Calculated properties

[PBEsol] Rh [Fm-3m, cubic], Nb on Rh's site at the 1/2⟨110⟩ 60° dislocation, dislocation with b = 1/2⟨110⟩ lying along ⟨110⟩ in the (111) slip plane, defect–image distance 8.0 Å along the line: Nb nearest-neighbour distance at the dislocation core = 2.63 Å, Loewdin partial charge of the niobium atom at the dislocation core = 0.28 e, core-centre distance of the minimum-energy site = 4.9 Å, percentage excess in Voronoi volume at its preferred site in the pristine core = 4.4 %
[PBEsol] Mo [Im-3m, cubic], Nb on Mo's site at the 1/2⟨111⟩ screw dislocation, 1/2⟨111⟩ dislocation, line along ⟨111⟩, one defect every 8.1 Å along the dislocation: Nb nearest-neighbour distance at the dislocation core = 2.66 Å, Loewdin partial charge of the niobium atom at the dislocation core = 0.05 e, core-centre distance of the minimum-energy site = 2.9 Å, percentage excess in Voronoi volume at its preferred site in the pristine core = 1.6 %
[RPBE] Co [P63/mmc], Nb on Co's site at the basal ⟨a⟩ edge dislocation, Burgers vector 1/3⟨11-20⟩, line along ⟨1-100⟩, glide plane (0001), one defect per 8.7 Å of line: shortest interatomic distance to Nb in the bulk crystal = 2.58 Å, Löwdin charge of Nb in the bulk = -0.14 e, local magnetic moment of Nb in the bulk host (Hirshfeld partitioning) = 0.60 μ_B
[PBEsol] W [Im-3m, cubic], Nb on W's site at the 1/2⟨111⟩ screw dislocation, 1/2⟨111⟩ dislocation, line along ⟨111⟩, one defect every 8.2 Å along the dislocation: shortest interatomic distance to Nb in the bulk crystal = 2.74 Å, Löwdin charge of Nb in the bulk = 0.08 e